Calculated properties

According to r²SCAN, Na2YO2F (P-3m1) has a G-modulus of 50 GPa and a modulus of elasticity in tension of 124 GPa.

According to r2SCAN+U, CuAlSiO4 (R-3) has a G-modulus of 40 GPa and a modulus of elasticity in tension of 109 GPa.

According to GGA-PBEsol, MnP-type IrSi (Pnma) has a G-modulus of 93 GPa and a modulus of elasticity in tension of 246 GPa.

At the r2SCAN+U level, monoclinic MoNb3O8 (Cm) shows a G-modulus of 47 GPa and a modulus of elasticity in tension of 130 GPa.

At the r²SCAN level, tetragonal Zn2SiO4 (zinc silicate) (I-42m) shows a G-modulus of 37 GPa and a modulus of elasticity in tension of 99 GPa.

According to r²SCAN, orthorhombic As2Sc4Se3 (Immm) has a G-modulus of 46 GPa and a modulus of elasticity in tension of 113 GPa.

According to r²SCAN, tetragonal CuGaHgTe4Zn (I-4) has a G-modulus of 23 GPa and a modulus of elasticity in tension of 59 GPa.

At the r²SCAN level, orthorhombic GeHfNTi2 (Cmcm) shows a G-modulus of 109 GPa and a modulus of elasticity in tension of 272 GPa.